First-principles data

* WHfO4 in P4/nbm: DFT-PBEsol atomic volume 10.2 Å^3/atom
* VCrMnGe in F-43m: PBEsol+SOC (remark: doubtful) density of states N(E) averaged over approximately E_F ± 0.2 eV 0.773 states/eV per atom, largest local magnetic moment (spin contribution) 1.398 Bohr magnetons, maximum on-site orbital magnetic moment (absolute value) 0.018 Bohr magnetons